We ran r2SCAN shifted to the HSE06 gap on monoclinic Na₅NpS₅ [C2/m, no. 12] and found that its real part of the refractive index at 589 nm with the electric field 24° off the a axis is 2.67, its n (λ = 589 nm, E at 19° to b) is 2.72 and its refractive index (589 nm, 39° from c) is 2.88. When monoclinic Ac(NO₃)₂Br [C2/c, no. 15] is calculated with r2SCAN shifted to the HSE06 gap, the real part of the refractive index for E ∥ b at 589 nm is 1.78, the real part of the refractive index at 589 nm with the electric field 40° off the a axis is 1.79 and the refractive index (589 nm, 35° from c) is 1.83. When YScCmSbO7 [Imma] is calculated with r2SCAN shifted to the HSE06 gap, the real part of the refractive index for E ∥ a at 589 nm is 2.02, the real part of the refractive index for E ∥ b at 589 nm is 2.01 and the refractive index along the c axis at 589 nm is 2.01. When monoclinic Ca₃SiN₃F [C2/c, no. 15] is calculated with r2SCAN shifted to the HSE06 gap, the real part of the refractive index at 589 nm with the electric field 13° off the a axis is 2.07, the refractive index (589 nm, 12° from c) is 2.10 and the real part of the refractive index for E ∥ b at 589 nm is 2.15. We ran r2SCAN+rVV10 shifted to the HSE06 gap on C8H7N9O8 [P-1] and found that its n (λ = 589 nm, E at 55° to b) is 1.68, its real part of the refractive index at 589 nm with the electric field 19° off the a axis is 1.87 and its n (λ = 589 nm, E at 38° to b) is 1.97. We ran r2SCAN shifted to the HSE06 gap on monoclinic BaAl₂TiO₆ [C2/c, no. 15] and found that its refractive index at 589 nm nearly normal to the bc plane is 1.75, its real part of the refractive index for E ∥ b at 589 nm is 1.82 and its refractive index (589 nm, 7° from c) is 1.84. When orthorhombic K₂Na(CO₃)(HCO₃)·2H₂O [Pnma, no. 62] is calculated with r2SCAN+rVV10 shifted to the HSE06 gap, the real part of the refractive index for E ∥ a at 589 nm is 1.53, the real part of the refractive index for E ∥ b at 589 nm is 1.43 and the refractive index along the c axis at 589 nm is 1.55. When orthorhombic Mg₁₄FeAlO₁₆ [Pmmm, no. 47] is calculated with r2SCAN+U shifted to the HSE06 gap, the real part of the refractive index for E ∥ a at 589 nm is 1.79, the real part of the refractive index for E ∥ b at 589 nm is 1.78 and the refractive index along the c axis at 589 nm is 1.79.